{"formula": "Rh(111) with one top-layer Rh atom replaced by Ti", "xc": "BEEF-vdW on rescaled rev-vdW-DF2 geometries", "remark": "the same calculation in rev-vdW-DF2 missed its lab check on pure metals", "energy to replace one rhodium atom with titanium using the elemental solids as reservoirs [eV]": -2.13, "E_segr from a like site at 4.3 Å depth to this site (negative if exothermic) [eV]": 0.22}
{"formula": "Si30B8O72 glass (a borosilicate with cation ratio B:Si = 4:15)", "case": "reaction B-O + HF → B-F + H-O of one molecule with one B-O bond, at one 1.36 Å bond picked as typical, with the attacked B bonded to 3 O, and the leaving O to 1 B and 1 Si at an angle of 125° to the bond", "xc": "r2SCAN on r2SCAN+rVV10 geometries", "remark": "not checked against measurements; the glass is a bond-switching model", "pre-reactive complex energy relative to the separated reactants (free molecule and empty glass) [eV]": -0.33}